DFT results

PtZrHfS6 [P3m1], lattice parameters set to HfTiPtS6 values by HSEsol => computed energy gap 1.03 eV
ordered Ge1.5Si1.5N4 [C2], lattice parameters set to Sn3Si3N8 values by DFT-HSE06 => computed energy gap 2.79 eV
TlKO [C2/m] by DFT (LDA) => computed energy gap 1.05 eV
Mg2YSbO6 [R3] by HSEsol => computed energy gap 5.25 eV